Calculated properties

At the r²SCAN+rVV10 level, F-43m GaP(110) on Pna21 CdP2(100) shows a work of separation W_sep of 1.04 J m-2, a shortest film–substrate distance of 2.43 Å and an interfacial dipole of 0.821 eV.